DFT results

According to r²SCAN+rVV10, polar orthorhombic (Pca21) HfO2 ((001) film at +1% biaxial strain) (remark: not checked against measurements) has a lattice parameter a of 5.283 Å, a b lattice parameter of 5.069 Å and a lattice constant c of 5.014 Å.
At the r²SCAN+rVV10 level, the (010) 180° domain wall in orthorhombic Pca21 Hf$_{0.929}$La$_{0.036}$Ta$_{0.036}$O$_2$ (wall type with switched tetragonal distortion and zero relative shift of the polar layers, equivalent locally to Pbca, one random distribution of the cations, 168 sites in the model) shows a lattice parameter a of a single domain of 5.245 Å, a lattice constant b (of a single domain) of 5.043 Å and a monodomain lattice parameter c of 5.061 Å.